| Crystal | Space group | Theory | Remark | Site magnetic moment (max.) [μB] | Spontaneous magnetization [T] | Spin polarization ratio at the Fermi energy (absolute value) [%] | Energy of the lowest non-ferromagnetic order relative to the ferromagnetic state [meV per magnetic atom] |
|---|---|---|---|---|---|---|---|
| Ti2Pd2Cu | Cmcm | r²SCAN | the magnetic order is undecided | 0.08 | 0.03 | 29 | 0.0 |